When the HfBeGa2(212) surface (P4/mmm) is calculated with PBEsol, the work function is 4.31 eV.
As measured, CuInTe2 (I-42d) has a cohesive energy of 2.78 eV per atom (mass spectrometry). As measured, CuInTe2 (chalcopyrite, I-42d) has a density of 6.02 g/cm³. We ran r²SCAN on CuAu-ordered CuInTe2 and found that its density is 5.93 g/cm³, its energy above competing phases is -28 meV/atom and its cohesive energy is 3.07 eV/atom.